DFT results

GaInNSb [P3m1]
functional: r2SCAN+rVV10
remark: doubtful
mean Fermi velocity: 3.996 10⁵ m/s

InNbO2 [R-3m], on the lattice of ErNbO2
functional: PBEsol
mean Fermi velocity: 3.049 10⁵ m/s

hcp Cd, +2% biaxial strain in the (0001) plane, other dimensions held
functional: PBE
remark: doubtful
mean Fermi velocity: 11.53 10⁵ m/s
energy relative to the unstrained cell: 5.640 meV/atom

Co₂OS [P-6m2], at 10 GPa
functional: PBEsol
mean Fermi velocity: 2.002 10⁵ m/s

TaWC2 [R-3m], -1.2% uniaxial strain along [1-100]
functional: rev-vdW-DF2
mean Fermi velocity: 7.539 10⁵ m/s

CsCl-type MnPd
functional: PBEsol
remark: not the ground state; doubtful
mean Fermi velocity: 4.860 10⁵ m/s

AgGaOTe [R3m]
functional: revTPSS
remark: doubtful
mean Fermi velocity: 6.523 10⁵ m/s

Ag [Fm-3m]
functional: WC
mean Fermi velocity: 14.47 10⁵ m/s
Drude plasma energy (mean over directions): 9.291 eV
resistivity times mean free path, ρλ (mean over directions): 8.390 10⁻¹⁶ Ω m²
expt.: plasma energy = 9.2 eV (Drude plasma energy)